First-principles data

Within HSE06, on r2SCAN's cells, Cr(OH)2 (space group I4122) is found to have a HSE06 gap pressure coefficient ∂Eg/∂p of 30.2 meV per GPa.
Within HSE06, on r2SCAN+rVV10's cells, K2NaAlP2 (potassium sodium aluminum phosphide) (space group Ibam) is found to have a HSE06 gap pressure coefficient ∂Eg/∂p of 203.6 meV per GPa.
defect chalcopyrite HgAl2S4 was studied in HSE06, on r2SCAN's cells, where its HSE06 gap pressure coefficient ∂Eg/∂p equals 98.3 meV per GPa.
Ca4LaSbTe4 (space group Cmcm) was studied in HSE06, on r2SCAN's cells, where its HSE06 gap pressure coefficient ∂Eg/∂p equals -68.8 meV per GPa and its band-gap deformation potential ∂Eg/∂ln V calculated with HSE06 equals 2.92 eV.
Within HSE06, on r2SCAN's cells, Cs2NaP7 (space group P1) is found to have a HSE06 gap pressure coefficient ∂Eg/∂p of 57.0 meV per GPa.
Within HSE06, on r2SCAN's cells, Cs4CuAlTe4 (space group I222) is found to have a HSE06 gap pressure coefficient ∂Eg/∂p of 217.1 meV per GPa.
Sb2Te2S (space group Pm) was studied in HSE06, on r2SCAN+rVV10's cells, where its HSE06 gap pressure coefficient ∂Eg/∂p equals -182.4 meV per GPa.
NaClO2 (space group C2/c) was studied in HSE06, on r2SCAN's cells, where its HSE06 gap pressure coefficient ∂Eg/∂p equals -51.4 meV per GPa and its band-gap deformation potential ∂Eg/∂ln V calculated with HSE06 equals 1.27 eV.
CsYMgTe3 (cesium yttrium magnesium telluride) (space group Cmcm) was studied in HSE06, on r2SCAN+rVV10's cells, where its HSE06 gap pressure coefficient ∂Eg/∂p equals -116.3 meV per GPa and its band-gap deformation potential ∂Eg/∂ln V calculated with HSE06 equals 2.34 eV.
KNa2Ag3As2 (potassium sodium silver arsenide) (space group R-3m) was studied in HSE06, on r2SCAN's cells, where its HSE06 gap pressure coefficient ∂Eg/∂p equals -67.7 meV per GPa.
RbKSe (rubidium potassium selenide) (space group Pnma) was studied in HSE06, on r2SCAN+rVV10's cells, where its HSE06 gap pressure coefficient ∂Eg/∂p equals 203.2 meV per GPa.
Cs3AuCl2 (cesium gold chloride) (space group P4/mmm) was studied in HSE06, on r2SCAN's cells, where its HSE06 gap pressure coefficient ∂Eg/∂p equals 28.7 meV per GPa.